First-principles data

Formula  Space group  System  Functional  Calculated band-gap energy [eV]
Ba2Pd4As3Sb  P-4m2  -  HSE12s  0.00
VOBr2  #71  spins alternating (001) planes  rev-vdW-DF2  0.00